Formula	Symmetry	System	Method	Electron effective mass [m0]
ordered Zr₀.₂₅Ti₀.₇₅O₂	C222, orthorhombic	+1% uniaxial deformation along [001]	PBE	0.69
CsNaHI	P4mm, tetragonal	-	WC	0.41